{"compound": "cleavage of adsorbed SiF3I into adsorbed SiF3 and one I adatom on the Si-terminated (021) face of TiSi2 in the C49 structure (lattice constants ordered a < c < b)", "method": "optB88-vdW//rev-vdW-DF2", "remark": "not checked against measurements", "ΔrE for separately adsorbed species [eV]": -1.34}
{"compound": "amorphous Si3N4 with surface densities of 4.3 NH2 and 4.3 NH per nm²", "system": "reaction N-H* + Ru(EtCp)2 → N-Ru(EtCp)* + EtCpH (Ru(EtCp)2 = bis(ethylcyclopentadienyl)ruthenium) at a full inhibitor layer of butanoic acid (bound by nPrCOOH + NH2* → C4H7O2* + NH3; 4.3 per nm²), less one molecule per cell,, lateral cell area: 1.16 nm²", "method": "r2SCAN+rVV10", "remark": "not checked against measurements; its edge-sharing tetrahedra may be unusually reactive; one patch of a glass that a learned potential made; the slab has a lower form", "reaction energy from the separated reactants to the adsorbed products [eV]": 2.03}
{"compound": "MoF(ad) + H(ad) → Mo(ad) + HF(ad) on Mo(111)", "method": "optB88-vdW//rev-vdW-DF2", "remark": "this method puts whole depositions too far uphill", "ΔrE for separately adsorbed species [eV]": 1.87}
{"compound": "amorphous SiO2 with 4.1 OH per nm²", "system": "reaction Al(iBu)3 → AlC8H18* + C4H9* (Al(iBu)3 = triisobutylaluminium), 1.45 nm² cell", "method": "r2SCAN+rVV10", "remark": "not checked against measurements; one patch of a glass that a learned potential made; the slab has a lower form", "E(adsorbed products) − E(separated reactants), with the surface annealed [eV]": -1.97}
{"compound": "bare copper(111)", "system": "reaction AlMe2(OiPr) → C5H12AlO* + H* (by C-H scission; AlMe2(OiPr) = isopropoxodimethylaluminium) at a full inhibitor layer of butanethiol (bound by BuSH → C4H9S* + ½ H2; 6.1 per nm²), less one molecule per cell,, lateral cell area: 1.48 nm²", "method": "rev-vdW-DF2//r2SCAN+rVV10", "remark": "not checked against measurements; the inhibitors move aside, over an unknown barrier", "reaction energy from the separated reactants to the adsorbed products [eV]": 0.04}
{"compound": "the reaction CHC(O)CHCC(C)CC* → CCC(C)CCHC(C)O* + H* on Ru(10-11)", "method": "optB88-vdW//rev-vdW-DF2", "remark": "not checked against measurements", "ΔrE for separately adsorbed species [eV]": -0.12}
{"compound": "fluorine abstraction from adsorbed Al(N(CH3)2)2F by the aluminum/iridium-terminated (110) face of IrAl to leave Al(N(CH3)2)2 and F on the surface", "method": "rev-vdW-DF2", "remark": "this method puts whole depositions too far uphill", "ΔrE for separately adsorbed species [eV]": 0.83}
{"compound": "the reaction HCHO* → HCO* + H* on Ir(211)", "method": "RPBE//rev-vdW-DF2", "remark": "not checked against measurements", "ΔrE for separately adsorbed species [eV]": -0.64}
{"compound": "dissociation of adsorbed AlH2F into adsorbed AlH2 and F on the Al/Co-terminated CoAl(110) surface", "method": "optB88-vdW//rev-vdW-DF2", "remark": "this method puts whole depositions too far uphill", "ΔrE for separately adsorbed species [eV]": 1.25}
{"compound": "elementary step WF6* + SiH3* → WF5* + SiH3F* on Si-terminated tetragonal WSi2(112)", "method": "rev-vdW-DF2", "remark": "this method puts whole depositions too far uphill", "ΔrE for separately adsorbed species [eV]": -0.06}
{"compound": "the reaction SiIOC(CH3)(CHC(CH3)(O))* → SiOC(CH3)(CHC(CH3)(O))* + I* on Ru/Si-terminated CsCl-type RuSi(110)", "method": "rev-vdW-DF2", "remark": "not checked against measurements", "ΔrE for separately adsorbed species [eV]": -0.03}
{"compound": "the reaction cyclo[CCHCH(O)CHCHCH]* → cyclo[CCCH(O)CHCHCH]* + H* on Rh(211)", "method": "RPBE//rev-vdW-DF2", "remark": "not checked against measurements", "ΔrE for separately adsorbed species [eV]": -0.24}